Formula & Symmetry & System & Functional & Remark & Result \\
\hline
BN & F-43m & vacancy of N, charge +3, atom: B with 3 N at 1.46 Å, 1.9 Å from the defect & r2SCAN ΔSCF & such values missed their lab check, which had only other elements; less sure, as charge may have moved towards the hole & E_B(B 1s) − E_B(B 1s, perfect crystal) 2.35 eV; final-state contribution to the B 1s core-level shift relative to the perfect crystal -0.25 eV \\
trimethylsilylated α-cristobalite SiO2(101) (2.4 OSiMe3/nm², 2.4 OH/nm²) & - & B atom (bonded to 3 F, and to O of the surface) of intact adsorbed BF3, areal coverage of 0.61 per square nanometer & PBEsol ΔSCF on r2SCAN+rVV10 geometries & not checked against measurements; one of several forms of this termination & XPS chemical shift of B 1s vs. B bonded to 3 F in BF3(g) -2.93 eV \\